Computed values

When Nb2TiMoS8 (Pm) is calculated with r²SCAN, the mean distance from Ti to its 6 nearest neighbours is 2.416 Å and the mean distance from Mo to its 6 nearest neighbours is 2.412 Å.